Computed values

crystal & system & functional & remark & result \\
\hline
wurtzite GaN co-doped with Zn (33.3% of cation sites) and Nb (16.7% of cation sites) & cell relaxed to zero stress, single Ga₂₄Zn₁₆Nb₈N₄₈ SQS, all units switched together via the layered hexagonal phase & DFT (LDA) & the same calculation in r2SCAN+rVV10 missed its lab check; real films switch at far lower fields & Ec (intrinsic, max. path slope, forward) 16.6 MV/cm; intrinsic Ec from the steepest slope of the path (backward) 20.1 MV/cm \\
monoclinic (P21/c) ZrO₂ where Gd and Sc occupy 6.25% and 6.25% of the cation sites and compensating vacancies occupy 3.12% of the O sites & fully relaxed, single Zr₂₈Gd₂Sc₂O₆₂ SQS & DFT-HSE06 & not checked against measurements & short lattice constant of the pseudocubic cell 5.184 Å; intermediate edge length of the pseudocubic cell 5.204 Å; longest cell edge in the pseudocubic setting 5.326 Å \\
elementary step CH₂* + * → CH* + H* on Pt(111) & - & harmonic transition-state theory on RPBE//rev-vdW-DF2 & - & log10 of the forward rate coefficient in s⁻¹ at 200 °C 11.2; log10 of the forward rate coefficient in s⁻¹ at 300 °C 11.5; log10 of the forward rate coefficient in s⁻¹ at 400 °C 11.7; log10 kb (s⁻¹ per site, unit coverages) at 300 °C 5.8 \\
Mo(110), with half a layer of O in threefold hollows (2×1) versus amorphous SiO2 with 4.1 OH per nm² & initial uptake of RuO4 with no inhibitor, precursor at 10 Pa & transition-state theory on optB88-vdW//r²SCAN+rVV10 (no better than guessing on published processes) & r2SCAN+rVV10 missed its lab check on sticking probabilities; first steps on ideal surfaces, not a film's selectivity; one patch of a glass that a learned potential made; the limits are for a further step that takes 1 s or no time; the slab has a lower form; this approach missed its lab check on selectivity; uptake on O-covered Mo may be too high & lower limit of log10 of the uptake rate on O-covered Mo over that on SiO2 (150 °C) 10.1; lower limit of log10 of the uptake rate on O-covered Mo over that on SiO2 (250 °C) 9.0; lower limit of log10 of the uptake rate on O-covered Mo over that on SiO2 (350 °C) 8.2; upper limit of log10 of the uptake rate on O-covered Mo over that on SiO2 (150 °C) 22.2; upper limit of log10 of the uptake rate on O-covered Mo over that on SiO2 (250 °C) 21.1; upper limit of log10 of the uptake rate on O-covered Mo over that on SiO2 (350 °C) 20.3 \\
interstitial H at the coincidence interface of tetragonal MoSi2(110) with bcc Ta(110) & areal solute density 1/1.06 nm⁻², commensurate 3:7 surface cells, θ = 24.7°, ε(Ta) = 1.4%, -3.1% & DFT-PBEsol & the same calculation in r2SCAN missed its lab check; an idealized interface, with no sites tried inside the Ta; the conductor would break within itself first & Δ(2γ_int) per solute atom in the Rice-Wang model, solute on the Ta fracture surface (negative = embrittling) -0.56 eV \\
the gas-phase dissociative ionization e⁻ + GeH2Br2 → GeHBr2⁺ + H + 2 e⁻ & - & ωB97M-V//ωB97X-D3(BJ) & not checked against measurements & thermodynamic threshold (T = 0 K) 11.24 eV \\
gas-phase reaction ZrCl4 + HF → ZrFCl3 + HCl & - & transition-state theory on ωB97M(2)//PBE0-D3(BJ) & not checked against measurements; the reactants first form a complex; the barrier from the reactants' complex may be much higher & log10 k_eff (s⁻¹) per molecule at 100 Pa co-reactant pressure and 200 °C 3.1; log10 k_eff (s⁻¹) per molecule at 100 Pa co-reactant pressure and 300 °C 3.2; log10 k_eff (s⁻¹) per molecule at 100 Pa co-reactant pressure and 400 °C 3.2 \\
initially clean Si(111)-(2×2) adatom–rest-atom surface after adsorption of 11.7 H atoms per nm² & 1.53 nm^2 surface supercell & r²SCAN+rVV10 & a rebuilt layer, which a real surface needn't reach; from a provisional projection & pre-modification mean ICOHP of the Si-Si back bonds that survive, at surface Si that becomes bonded to 1 added H -5.18 eV; ⟨ICOHP⟩ of intact Si–Si backbonds, after modification, surface Si with 1 added H -5.56 eV \\